Computed values

| Compound | System | Theory | Remark | Energy relative to the bulk rutile (P42/mnm) phase [meV per cation] |
|---|---|---|---|---|
| free-standing (110)-cut membrane of rutile-structured TiO$_2$ (P42/mnm) comprising 6 cationic layers | clean slab | LDA on r²SCAN+rVV10 geometries | not checked against measurements; these methods wrongly put other TiO2 phases below rutile | 160.5 |